DFT results

* (010)-oriented IrGaAl4 surface (I41/amd), slab thickness = 4.2 Å: DFT-PBEsol calculated band gap 0.00 eV
* (001)-oriented MnNi5Zn6 surface (Immm), slab thickness = 16.9 Å: DFT-HSE06 calculated band gap 0.00 eV
* (11-20)-oriented NaAg2TlSe2 surface (P-3m1), slab thickness = 4.5 Å: HISS+SOC calculated band gap 2.01 eV
* BaPb3, (0001) slab, ~14 Å thick, outermost Pb replaced by Sb: HISS calculated band gap 0.00 eV
* RhMn3Te8 (R-3m): DFT-HSE06 calculated band gap 0.00 eV
* (10-10)-oriented Hf6VAs2 surface (P-62m), slab thickness = 12.7 Å: DFT-HSE06 calculated band gap 0.00 eV
* HgTl, (110) slab, ~11 Å thick, outermost Hg replaced by Zn: HSE03 calculated band gap 0.00 eV
* AgVF6 (C2/m), (100) surface, 3.9 Å film: HSEsol+SOC calculated band gap 2.24 eV
* (100)-oriented Pt2Ni surface (I4/mmm), slab thickness = 5.4 Å: DFT-HSE06 calculated band gap 0.00 eV
* WSi (P4/nmm), (110) surface, 11.2 Å film: HISS calculated band gap 0.00 eV
* Ba3RaF8 (Pm-3m): DFT-PBEsol calculated band gap 6.41 eV
* (010)-oriented Mg5VO6 surface (C2/m), slab thickness = 4.5 Å: HSEsol calculated band gap 0.00 eV